Calculated properties

Calculations on a (0001)-oriented surface of Co3Ir2Ni in No. 189 with r2SCAN yield a ΔE_ads(H2O) at the r²SCAN level of -0.47 eV, a ΔE_ads(NH3) at the r²SCAN level of -0.85 eV and an E_ads(H2O) − E_ads(NH3) (r2SCAN) of 0.38 eV.
With r2SCAN, we obtain for a (0001)-oriented surface of NiPt in No. 166 (slab: large) a ΔE_ads(H2O) at the r²SCAN level of -0.24 eV, a ΔE_ads(NH3) at the r²SCAN level of -0.50 eV and an E_ads(H2O) − E_ads(NH3) (r2SCAN) of 0.26 eV.
With r2SCAN, we obtain for a (001)-oriented surface of Au3MgNiPt5 in No. 25 (slab: large) a ΔE_ads(H2O) at the r²SCAN level of -0.30 eV.
Calculations on a (001)-oriented surface of ReSiW5 in No. 129 (slab: large) with r2SCAN yield a ΔE_ads(H2O) at the r²SCAN level of -0.54 eV.
Calculations on a (100)-oriented surface of Co3Ir2Os in No. 38 (slab: large) with r2SCAN yield a ΔE_ads(H2O) at the r²SCAN level of -0.77 eV, a ΔE_ads(NH3) at the r²SCAN level of -1.39 eV and an E_ads(H2O) − E_ads(NH3) (r2SCAN) of 0.62 eV.
With r2SCAN, we obtain for a (11-20)-oriented surface of BCu9Sb3Te12 in No. 146 (slab: large) a ΔE_ads(H2O) at the r²SCAN level of -0.60 eV, a ΔE_ads(NH3) at the r²SCAN level of -0.94 eV and an E_ads(H2O) − E_ads(NH3) (r2SCAN) of 0.34 eV.
With r2SCAN, we obtain for the (001) surface of Co15IrPt56 in Cm (slab: large) a ΔE_ads(H2O) at the r²SCAN level of -0.68 eV, a ΔE_ads(NH3) at the r²SCAN level of -1.51 eV and an E_ads(H2O) − E_ads(NH3) (r2SCAN) of 0.83 eV.
Calculations on a (111)-oriented surface of CuO2Pd in No. 53 (slab: large) with r2SCAN yield a ΔE_ads(H2O) at the r²SCAN level of -1.16 eV, a ΔE_ads(NH3) at the r²SCAN level of -1.70 eV and an E_ads(H2O) − E_ads(NH3) (r2SCAN) of 0.54 eV.